Computed values

S replacing Ni at a (110) twin boundary in NiSi (MnP-type), solute concentration per unit boundary area: 1.47 nm⁻² by PBEsol (remark: not checked against measurements) => E$_{seg}$ (best site, relative to the matching site in bulk NiSi, negative if bound) -0.62 eV